Formula; Case; Functional; Remark; Result
In solute atom at a CSL interface of Cu(111) and Ru(0001); most favourable solute site, one atom per 0.72 nm² of interface, 13:12 surface-cell matching, twisted by 16.1°, Ru lattice strained -2.7% and -2.7%; r²SCAN; an idealized interface, with no sites tried inside the Ru; "distance between the indium solute and its closest copper neighbor 2.51 angstrom; distance between the indium solute and its closest ruthenium neighbor 2.67 angstrom; Q_Bader(In solute) 0.45 e; volume of the Voronoi polyhedron around the In solute 13.3 Å^3"
In at the Cu/TiN coincidence phase boundary with (111) planes facing each other and N-terminated TiN; lowest-energy site, one solute atom per 0.66 nm², 4:3 surface unit cell match, twist angle 30°, TiN strain -2.4% and -2.4%; r²SCAN; an idealized interface, with no sites tried inside the TiN; "distance between the indium solute and its closest copper neighbor 2.60 angstrom; Q_Bader(In solute) 0.43 e; volume of the Voronoi polyhedron around the In solute 12.6 Å^3"